When cubic francium sodium bismuth iodide Fr₂NaBiI₆ [No. 225] is calculated with r²SCAN+rVV10, the calculated band gap is 2.55 eV.

We ran DFT-r2SCAN on LiEu4Ti3O12 [P-1] and found that its Ti–O nearest-neighbor distance is 1.88 Å, its Li–O nearest-neighbor distance is 2.07 Å and its Eu–O nearest-neighbor distance is 2.30 Å.

We ran DFT-r2SCAN on hexagonal La-Rh-Al compound LaRhAl [No. 189] and found that its ΔHf is -0.83 eV per atom.

When monoclinic strontium copper neptunium selenide SrCuNpSe₄ [No. 11] is calculated with DFT-r2SCAN, the spontaneous magnetization is 0.23 T and the spin polarization at EF is 79 %.

When triclinic Cs₂CdCr₄O₁₄·2H₂O [No. 2] is calculated with DFT-r2SCAN, the n(Cs 5p) per atom summed over filled states is 6.0, the DOS-weighted average of E − E_VBM over occupied Cs 5p states is -5.38 eV, the n(Cd 4d) per atom summed over filled states is 9.9, the DOS-weighted average of E − E_VBM over occupied Cd 4d states is -5.65 eV, the n(Cr 3d) per atom summed over filled states is 3.9 and the DOS-weighted average of E − E_VBM over occupied Cr 3d states is -3.43 eV.

When tetragonal Ti-Fe-Pd compound TiFePd₂ [No. 123] is calculated with DFT-r2SCAN, the modulus of elasticity in shear is 85.4 GPa, the Young's modulus (Y) is 220 GPa, the Poisson's ratio is 0.29, the crystallographic density Dx is 9.22 g cm⁻³, the bulk modulus under hydrostatic loading is 172 GPa and the elastic anisotropy (universal index) is 0.90.

We ran DFT-HSE06 on tetragonal scandium iron ruthenium boride Sc₂FeRu₅B₂ [No. 127] and found that its calculated band gap is 0.00 eV.

When trigonal Mg-In-Sn compound MgIn₆Sn₂ [No. 164] is calculated with DFT-r2SCAN, the volume-normalized absorption cross section of a small nanosphere in water (400–700 nm) is 4.2 μm²/μm³ and the volume-normalized absorption cross section of a small nanosphere in water (700–1350 nm) is 1.1 μm²/μm³.

When monoclinic Ca(N₃)₂·2H₂O [No. 14] is calculated with r²SCAN+rVV10, the ΔHf is -0.64 eV per atom.

When Li4V2(HPO4)3(PO4) [P1] is calculated with DFT-HSE06, the calculated band gap is 0.37 eV.

When monoclinic Ac₂PbS₈Si₂ [No. 9] is calculated with r²SCAN+rVV10, the Si–S nearest-neighbor distance is 2.11 Å, the Pb–S nearest-neighbor distance is 2.84 Å and the Ac–S nearest-neighbor distance is 2.93 Å.

We ran r²SCAN+rVV10 on RbCa2Cl5 [Immm] and found that its volume is 26.5 Å³/atom.